Calculated properties

With r2SCAN with HSE06 band edges, we obtain for a cerium atom occupying a terbium lattice site (Ce_Tb) in Tb₃WO₆(BO₃) (No. 173) (remark: further charges may be stable) an unpaired electron count excluding 4f shells at charge +1 of 0.00 and an unpaired electron count excluding 4f shells at charge 0 of 1. Calculations on a random alloy of Cu1.9P0.1O (Pn-3m) with DFT (r2SCAN) (remark: The cell didn't keep the structure that is given, since its atoms moved up to 1.1 Å from their sites, so its values are those of a distorted form) yield a heat of mixing of -1.0 meV/atom, an interaction parameter Ω of -0.032 eV per shared site, a density ρ of 6.04 g/cm^3 and a relative excess volume V^E/V_Vegard of 0.1 %. Calculations on Ge on Zr's site next to Mg on Zr's site in monoclinic ZrO2 (P21/c) with hybrid DFT (HSE06) (remark: the host may rearrange around Ge_Zr–Mg_Zr(0)) yield a binding energy E_b for (Ge_Zr–Mg_Zr)[0] from Ge_Zr[0] + Mg_Zr[0] (> 0 is attractive) of 0.71 eV. With r2SCAN with HSE06 band edges, we obtain for an arsenic atom occupying a sulfur lattice site (As_S) in RuPS (No. 14) (under the most favorable growth conditions for the defect) a defect formation energy E^f for a mid-gap Fermi level of 0.79 eV.